crystal	system	functional	remark	A_iso(⁶⁹Ga) [MHz]	axial hyperfine coupling constant b of ⁶⁹Ga (with A∥ = a + 2b) [MHz]
wurtzite GaN	gallium-on-nitrogen antisite, charge +1, spin 3/2, about C3v symmetry, nucleus: Ga with 4 Ga at 2.33 to 2.34 Å, part of the defect and with the most spin	r2SCAN on HSE06 geometries	the isotropic part lacks core polarization; in a test radical the isotropic part was over 25% off the all-electron value	-127	0.14